First-principles data

Compound; Case; Theory; Remark; Stable charge with the Fermi level at the VBM of 4H-SiC [e]; Stable charge with the Fermi level at the CBM of 4H-SiC [e]
interstitial H near the interface of SiO2 on the polar faces of 4H-SiC; 1.2 Å into the amorphous SiO2 from interface 1, the Si face, (0001), of 4H-SiC against SiO2, bonded to 1 C at charge +2, bonded to 1 Si at charge -1; TASK; "one site in one model; shallow levels aren't counted; includes a wider rearrangement of the stack"; 1; -1